Simulation summary

We ran PW91 on VNbLi<sub>2</sub>O<sub>6</sub> in R3 (remark: doubtful: it includes the strain energy of another functional's geometry) and found that its formation energy is -2.47 eV/atom.